Calculated properties

Within r2SCAN+rVV10, the etch step *MoF3 + *F → MoF4(g) (the Mo is an adatom, and takes F from the terrace) on Mo(110) with 0.9 F per nm² on its terrace (1.12 nm² cell) (remark: a structure isn't fully relaxed) is found to have a Mo-F distance at the transition state (a bond that the reaction forms) of 2.72 Å, a Mo-F distance at the transition state (a bond that the reaction breaks, shortest of 3) of 2.18 Å, a Mo-F distance at the transition state (a bond that the reaction breaks, longest of 3) of 2.43 Å and a lower bound on the transition state's imaginary frequency of 54 cm-1.